Task: estimate the r2SCAN shifted to the HSE06 gap result for AuSSe2SrY [No. 63].
Answer: refractive index along the a axis at 589 nm 3.00, refractive index along the b axis at 589 nm 2.92 and refractive index along the c axis at 589 nm 2.92

Q: What does r2SCAN+U shifted to the HSE06 gap give for GeO4U [No. 141]?
A: The no(589 nm) is 1.95 and the refractive index along the c axis at 589 nm is 1.99.

Task: estimate the r2SCAN+U shifted to the HSE06 gap result for Co3NbO8 [No. 1].
Answer: principal refractive index at 589 nm (axis inclined 16° to c) 2.87, RI at 589 nm (vibration direction 27° from b) 3.11 and RI at 589 nm (vibration direction 58° from a) 3.23

Task: estimate the r2SCAN+U shifted to the HSE06 gap result for Mg3Fe2O5 [P-1].
Answer: principal refractive index at 589 nm (axis inclined 36° to c) 1.92, RI at 589 nm (vibration direction 53° from b) 1.95 and RI at 589 nm (vibration direction 23° from a) 1.98

Task: estimate the r2SCAN+rVV10 shifted to the HSE06 gap result for Bi2Ca2Eu [No. 164].
Answer: no(589 nm) 2.79 and refractive index along the c axis at 589 nm 3.12

Task: estimate the r2SCAN+rVV10 shifted to the HSE06 gap result for AuCl6Cs2Li [No. 139].
Answer: no(589 nm) 2.32 and refractive index along the c axis at 589 nm 1.89

Q: What does r2SCAN shifted to the HSE06 gap give for AgBi2CuO2S2 [No. 115]?
A: The no(589 nm) is 3.38 and the refractive index along the c axis at 589 nm is 3.29.

Task: estimate the r2SCAN+rVV10 shifted to the HSE06 gap result for Br8RbTl3 [No. 12].
Answer: RI at 589 nm (vibration direction 25° from a) 2.04, refractive index along the b axis at 589 nm 2.06 and principal refractive index at 589 nm (axis inclined 26° to c) 2.15

Task: estimate the r2SCAN+rVV10 shifted to the HSE06 gap result for C26H24Cl2N8NiO10S2 [No. 2].
Answer: principal refractive index at 589 nm (axis inclined 46° to c) 1.54, RI at 589 nm (vibration direction 51° from b) 1.88 and principal refractive index at 589 nm (axis inclined 47° to c) 2.08

Q: What does r2SCAN+U shifted to the HSE06 gap give for CoCs2F6Tl [No. 71]?
A: The refractive index along the a axis at 589 nm is 1.76, the refractive index along the b axis at 589 nm is 1.76 and the refractive index along the c axis at 589 nm is 1.77.

Q: What does r2SCAN shifted to the HSE06 gap give for EuKO12P4 [No. 14]?
A: The RI at 589 nm (vibration direction 61° from a) is 1.57, the principal refractive index at 589 nm (axis inclined 25° to c) is 1.59 and the refractive index along the b axis at 589 nm is 1.59.

Task: estimate the r2SCAN shifted to the HSE06 gap result for LaGdZn2As2O2 [P4mm].
Answer: no(589 nm) 3.41 and refractive index along the c axis at 589 nm 3.12

Task: estimate the r2SCAN shifted to the HSE06 gap+SOC result for gamma-O3U [No. 141].
Answer: no(589 nm) 2.12 and refractive index along the c axis at 589 nm 2.11

Q: What does r2SCAN shifted to the HSE06 gap give for CORb [No. 139]?
A: The no(589 nm) is 1.60 and the refractive index along the c axis at 589 nm is 1.98.

Q: What does r2SCAN+U shifted to the HSE06 gap give for MnV(PO4)2F2 [P-1]?
A: The RI at 589 nm (vibration direction 41° from b) is 2.03, the principal refractive index at 589 nm (axis inclined 50° to c) is 2.33 and the RI at 589 nm (vibration direction 30° from a) is 2.52.

Task: estimate the r2SCAN+U shifted to the HSE06 gap result for Bi2ScCrO6 [P21/c].
Answer: refractive index along the b axis at 589 nm 2.53, refractive index (589 nm, nearly ⊥ ab plane) 2.55 and RI at 589 nm (vibration direction 8° from a) 2.57

Q: What does r2SCAN+rVV10 shifted to the HSE06 gap give for HfVAt6 [P-31m]?
A: The no(589 nm) is 2.53 and the refractive index along the c axis at 589 nm is 3.15.

Task: estimate the r2SCAN+rVV10 shifted to the HSE06 gap result for Br8Li2PbPu [No. 2].
Answer: principal refractive index at 589 nm (axis inclined 8° to c) 1.94, RI at 589 nm (vibration direction 22° from a) 2.00 and RI at 589 nm (vibration direction 35° from b) 2.16

Q: What does r2SCAN shifted to the HSE06 gap give for CuF8K2 [No. 12]?
A: The n (λ = 589 nm, E nearly ⊥ bc) is 1.68, the refractive index along the b axis at 589 nm is 1.69 and the principal refractive index at 589 nm (axis inclined 9° to c) is 1.76.

Q: What does r2SCAN+rVV10 shifted to the HSE06 gap give for C5H13N3O3 [No. 2]?
A: The principal refractive index at 589 nm (axis inclined 28° to c) is 1.47, the RI at 589 nm (vibration direction 40° from a) is 1.62 and the RI at 589 nm (vibration direction 46° from b) is 1.64.

Task: estimate the r2SCAN+U shifted to the HSE06 gap result for FeO4P [No. 61].
Answer: refractive index along the a axis at 589 nm 1.67, refractive index along the b axis at 589 nm 1.68 and refractive index along the c axis at 589 nm 1.66
In experiments on FeO4P (heterosite, Pnma), the refractive index is 1.89 (at 589 nm, middle principal value, natural mineral, may contain Mn). In experiments on FeO4P (phase not stated), the refractive index is 1.75 (at 589 nm, middle principal value).

Q: What does r2SCAN shifted to the HSE06 gap give for CaGaHSi [No. 156]?
A: The no(589 nm) is 4.83 and the refractive index along the c axis at 589 nm is 4.33.

Q: What does r2SCAN+rVV10 shifted to the HSE06 gap give for phenanthrene (C14H10)?
A: The RI at 589 nm (vibration direction 14° from a) is 1.69, the refractive index along the b axis at 589 nm is 1.99 and the principal refractive index at 589 nm (axis inclined 21° to c) is 2.41.

Q: What does r2SCAN+rVV10 shifted to the HSE06 gap give for Rb3Sm3ZrSe8 [R-3m]?
A: The no(589 nm) is 2.69 and the refractive index along the c axis at 589 nm is 2.38.